Calculated properties

Ga3NPAs (Imm2), (100) surface, 7.4 Å film
functional: MGGAC
ionization energy: 5.3 eV

Li2LaBiSe4 (P2/m), phosphorus-on-selenium substitution (next to 2 Bi, 1 La and 3 Li), sublattice concentration 1/16
functional: r2SCAN+D3(BJ)
ΔE_sub: 2.5 eV

Cu2LaSbO2SSe (Imm2)
functional: HSE06
computed band gap Eg: 2.3 eV

MoCoP (Pnma)
functional: HSE06
computed band gap Eg: 0.0 eV

AgCl (P4_2/mnm), cadmium-on-silver substitution, sublattice concentration 1/16
functional: optB88-vdW
remark: doubtful: it includes the strain energy of another functional's geometry
ΔE_sub: 0.0 eV

RbKMgH4 (I4mm), (100) surface, 10.1 Å film
functional: sX-LDA
computed band gap Eg: 2.9 eV

Y3CoTe (P2_1/m), (1 1 0)-oriented surface, 3.5 Å thick film
functional: r²SCAN
remark: doubtful: it includes the strain energy of another functional's geometry
surface energy σ: 1.0 J/m²

MoWTi4Al6 (Cm)
functional: MS-PBEl
remark: doubtful: it includes the strain energy of another functional's geometry
ΔHf: -0.3 eV/atom

fluorite CaF2, ruthenium-on-calcium substitution, sublattice concentration 1/8
functional: HSE06
remark: doubtful: the cell's symmetry or starting geometry may have kept it from a lower structure
computed HOMO-LUMO energy gap ΔEHL: 2.101 eV

Hg2SeTe (P3m1), iodine-on-tellurium substitution (site 1 of 3), sublattice concentration 1/9
functional: WC
ΔE_sub: 0.0 eV

GeSnSeTe (Cm)
functional: PBEsol
remark: doubtful: the gap is so narrow that the bands may be inverted
harmonic average of the effective mass of holes over crystal directions: 0.302 m_e

Ag3Al5 (P-4m2), cadmium-on-silver substitution (next to 4 Ag and 8 Al), sublattice concentration 1/12
functional: r2SCAN+SOC
density of states within about 0.4 eV of the Fermi energy: 0.351 states/eV per atom

Ni2AgSn4 (R-3m), (10-11)-oriented surface, 10.9 Å thick film
functional: r2SCAN+rVV10
surface energy σ: 1.0 J/m²

Ti3Ta3Si4 (C2), neutral vacant titanium site (site 2 of 2), 30 atoms per supercell, pure elements as reference
functional: r²SCAN
E_f: 3.9 eV

MoPt2Si3 (Pmc2_1), neutral native molybdenum interstitial, 24 atoms per supercell
functional: TM
density of states within about 0.4 eV of the Fermi energy: 0.304 states/eV per atom

Rh3Co (P6_3/mmc)
functional: HSE06
density of states within about 0.4 eV of the Fermi energy: 0.669 states/eV per atom
spin polarization near EF: -20.75 %
maximum local spin moment: 2.468 μ_B